the reaction CH3C(O)CHC(CH2)O* → CH3CCHC(CH2)O* + O* on Co/Si-terminated CoSi(100) precovered with 15.4 Si per nm², 1.17 nm² cell by RPBE//rev-vdW-DF2 (remark: the surface itself rearranges; an adsorbed state may be short-lived; the layer rearranges into a higher form than its reference, and a lower one may exist) => forward barrier Ea,fwd, referenced to the adsorbed reactant 0.75 eV
baddeleyite-type HfO2, N_i–Sn_Hf, charge -3, on the O site with 3 Hf at 2.04 to 2.14 Å, atom: N with 3 Hf at 2.12 to 2.24 Å, 1 Sn at 2.14 Å and 5 O at 2.45 to 2.74 Å, part of the defect by PBEsol ΔSCF on r²SCAN geometries (remark: such values missed their lab check) => N 1s core-level binding energy shift relative to substitutional N on the O site in charge state -1 -0.60 eV
a-Si3N4 slab terminated by NH2 (4.3 nm⁻²) and NH (4.3 nm⁻²), reaction MoOF4 → MoOF3* + F* at a full inhibitor layer of acetylacetone (enol) (bound by Hacac + NH2* → C5H7O2* + NH3; 3.4 per nm²), less one molecule per cell,, slab cell with a surface area of 1.16 nm² by HSE06-D3(BJ)//r²SCAN+rVV10 (remark: not checked against measurements; its edge-sharing tetrahedra may be unusually reactive; one patch of a glass that a learned potential made; other bonds change too; the slab has a lower form) => energy of the adsorbed products relative to the separated reactants -1.17 eV
the gas-phase dissociative ionization e⁻ + GeMe3(SiH3) → GeMe2(SiH3)⁺ + CH3 + 2 e⁻ by CCSD(T)//ωB97X-D3(BJ) (remark: not checked against measurements) => minimum energy thermochemically required for the reaction at 0 K 9.87 eV
gas-phase reaction SnCl2(C2H4) → SnCl2 + C2H4 by PBE0-D3(BJ) (remark: not checked against measurements; a ligand is only loosely held) => bond dissociation energy at 298 K (as an enthalpy) 35.5 kJ/mol, reaction entropy ΔSr (298 K, 1 bar) 125 J/(mol K)
aqueous cleavage of the Si-H bond of Si(OH)-H on an edge of a ten-atom cage cut from silicon and capped with H, as on a (100) face (a cluster model of silicon) by F⁻, 3 additional explicit water molecules, 1 M etchant, associative mechanism by LC-ωPBE-D3(BJ)/SMD//B3LYP-D4 (remark: this method missed its lab check; no saddle was found, so a constrained structure stands in for it) => G_rel of the 1st TS (forming Si–F bond, 25 °C, zero at separated reactants) 51.4 kJ/mol
layer of atomic O on the Al/Rh-terminated RhAl(110) surface, O areal density 5.3 atoms nm⁻² by BEEF-vdW on rescaled rev-vdW-DF2 geometries (remark: the same calculation in rev-vdW-DF2 missed its lab check on pure metals) => mean adsorption energy per O atom (O taken from gaseous H2O minus H2, negative if exothermic) -0.69 eV
IrF6 adsorbed on Ir(111) by optB88-vdW//rev-vdW-DF2 (remark: the same calculation in rev-vdW-DF2 missed its lab check) => E_ads (negative if bound) -2.52 eV, E_f [reference phases: Ir(s), HF(g), H2(g)] 3.07 eV
amorphous In2O3 with one O atom replaced by F, Fermi level at the conduction-band minimum, relative to ½F2 and ½O2 by DD-PBE0 (remark: a learned potential made the glass; not checked against measurements; some sites trap no further electrons) => standard deviation of the defect formation energy across sites (q = +1) 0.34 eV
one Pd atom on free-standing monolayer 1H-MoS2 with a vacancy of one Mo and all its six S neighbours, where it lands, in a periodic sheet of 74 atoms by HSE06+rVV10 on r²SCAN+rVV10 geometries => E_HOMO vs. vacuum level on the side with the atom -6.18 eV, lowest unoccupied molecular orbital (LUMO) energy with respect to the vacuum on the atom's side of the sheet -5.41 eV
protolysis reaction MoCl4(g) + CH3CH(CH3)OH(g) → Mo(CH3CH(CH3)O)Cl3(g) + HCl(g) by ωB97M-V//ωB97X-D3(BJ) => Eckart tunnelling factor κ at 100 °C for the highest TS 1, Eckart tunnelling factor κ at 200 °C for the highest TS 1, Eckart tunnelling factor κ at 300 °C for the highest TS 1, Eckart tunnelling factor κ at 400 °C for the highest TS 1
reaction CH2NH(a) → CH2N(a) + H(a) on IrSi(011), Si termination, b < a < c axis convention by harmonic transition-state theory on RPBE//rev-vdW-DF2 => log10 of the rate constant of the forward reaction in s⁻¹ at 200 °C 5.9, log10 of the rate constant of the forward reaction in s⁻¹ at 300 °C 7.4, log10 of the rate constant of the forward reaction in s⁻¹ at 400 °C 8.5, 300 °C reverse rate constant per site at unit coverages, log10(k/s⁻¹) 6.7, log10 of the reactive sticking coefficient at 300 °C -2.9
clean TiN(100), C atom (bonded to N and 2 C; 3.3 Å above the adsorbate-free surface's top heavy atom) of intact adsorbed benzotriazole, surface coverage 0.86 nm⁻² by r²SCAN on r²SCAN+rVV10 geometries => ground-state Bader charge of C 0.39 e, Q_Bader of C (final state, incl. core-hole charge) -0.82 e, Bader electrons gained by the adsorbate upon core-hole creation (overestimates the charge transfer) 0.90
hafnon (HfSiO4), H_i–H_i, charge -2, C2 symmetry, local vibrational mode: the highest of 4, shared by the defect's H and H by r²SCAN => deuterium isotope shift of the vibrational frequency in the harmonic approximation (both defect H atoms replaced by D) -604.9 1/cm, ν(H)/ν(D) (harmonic, H → D at both defect H atoms) 1.395
the gas-phase dissociation GeH3(NCO) → GeH2(NCO) + H by CCSD(T)//ωB97X-D3(BJ) (remark: not checked against measurements) => 0 K bond dissociation energy 3.58 eV
perovskite-type CaZrO3, coherently strained (111) film, biaxial ε∥ = +2%, P21/c symmetry, referred to pseudocubic axes with c ≥ b ≥ a by GGA-PBEsol (remark: the same calculation in r2SCAN+rVV10 missed its lab check; r2SCAN+rVV10 missed a lab check of how strain shifts anatase's soft mode) => a-axis soft-mode frequency 167 1/cm, wavenumber of the soft transverse optical phonon polarised along b 167 1/cm, soft-mode wavenumber along c 80 1/cm, relative contribution of the soft mode to the lattice dielectric constant along a 0.14, b-axis soft-mode contribution normalized to the b-axis ionic dielectric constant 0.14, fractional soft-mode contribution to ε_ion along c 0.68
amorphous In-Ga-Zn oxide (In:Ga:Zn = 10:1:1), O atom (neighbours In at 2.11 Å (which has 5 O), In at 2.23 Å (6 O), In at 2.25 Å (5 O), In at 2.42 Å (5 O); 2.62 Å from the defect) at an O vacancy (charge 0; the missing O was bonded to 3 In; nearest metals In at 1.8 Å, In at 1.8 Å, In at 3.0 Å, In at 3.2 Å and In at 3.5 Å) by r²SCAN ΔSCF (remark: not checked against measurements; a learned potential made the glass) => O 1s chemical shift in binding energy, referenced to the average of all O sites in the defect-free film -0.17 eV
wurtzite GaN [P6_3mc, No. 186], N_Ga, net spin moment: 1 μB for charge -1, 2 μB for charge -2 by DD-r²SCAN + one-dimensional multiphonon theory with HSE06 coupling (remark: the spin is unsure; such values missed their lab check badly, and real capture can be far faster) => σn(T = 300 K) for direct multiphonon capture of an electron at a defect of charge -1 4.3e-18 cm²
CH3CNCH3* → CH3NCCH2* + H* on the Sc/Si-terminated ScSi(010) surface (lattice constants c < a < b) by harmonic transition-state theory on optB88-vdW//rev-vdW-DF2 (remark: the same calculation in rev-vdW-DF2 missed its lab check on barriers) => 300 °C reverse rate constant per site at unit coverages, log10(k/s⁻¹) 3.5
the gas-phase dissociation SnHCl → SnCl + H by r²SCAN-D4//ωB97X-D3(BJ) (remark: not checked against measurements) => 0 K bond dissociation energy 2.46 eV
a-Al2O3 between two Mo(110) contacts (6.2 extra O/nm²), model's 8 O atoms bonded to four Al in the amorphous Al2O3 in a stack by PBEsol on r²SCAN geometries (remark: atoms' shifts narrowly missed their lab check; one small model of the interface; the stack has a lower, rebuilt form; the shift's zero is unsure by a few tenths of an eV) => mean O 1s binding energy shift in the initial-state approximation, relative to the average binding energy in amorphous Al2O3 at 3–5.5 Å from the metal 0.19 eV, minimum initial-state O 1s core-level shift relative to the mean line in amorphous Al2O3 3 to 5.5 Å from the metal -0.44 eV, max. initial-state O 1s BE shift vs. the mean BE in a-Al2O3, 3–5.5 Å from the metal 1.11 eV
amorphous SiO2 with 4.1×10¹⁴ OH/cm², (diethylamino)trimethylsilane adsorbed, supercell area 1.45 nm², p_gas = 10 Pa by transition-state theory on optB88-vdW//r²SCAN+rVV10 (remark: not checked against measurements; one patch of a glass that a learned potential made; the slab has a lower form) => common logarithm of the fraction of sites occupied by the intact molecule at equilibrium at 250 °C, disregarding reactions -3.3
gaseous Co(allyl)(CO)2, name: (allyl)dicarbonylcobalt by ωB97M-V without VV10//ωB97X-D3(BJ) => molecular dipole moment 1.92 D
the gas-phase dissociative ionization e⁻ + Fe(C4H6) → Fe + 1,3-C4H6⁺ + 2 e⁻, ligand: butadiene by B2GP-PLYP-D3(BJ)//ωB97X-D3(BJ) (remark: not checked against measurements) => minimum energy thermochemically required for the reaction at 0 K 9.44 eV